{"compound": "SrAlGaGe₂O₈", "space_group": "P3", "method": "DFT (r2SCAN)", "remark": "doubtful: the cell and its end members may not have kept one structure", "ΔE_mix vs. P-3 SrAl₂Ge₂O₈ and P-3 SrGa₂Ge₂O₈ [meV atom⁻¹]": 1.490}